Calculated properties

r2SCAN gives a GaY3N2(20-21) slab in P6_3/mmc, #194 a surface formation energy of 1.20 J/m^2.

r2SCAN predicts that AlGaMn2 in Pmmm, #47 has a maximum local magnetic moment of 3.32 μB, a magnetisation μ0M of 0.00 T, a magnitude of the spin polarization at the Fermi level of 0.00 % and a min(E_non-FM) − EFM of -59 meV per magnetic atom.

r2SCAN gives V2NbC in P6_3/mmc, #194 a cell volume per atom of 12.8 Å³/atom.

the RPA on formation and cohesion (on r2SCAN's orbitals) predicts that BiSnLa in Cmcm, #63 (remark: from white Sn) has a formation energy E_f at the RPA level of -0.83 eV atom⁻¹.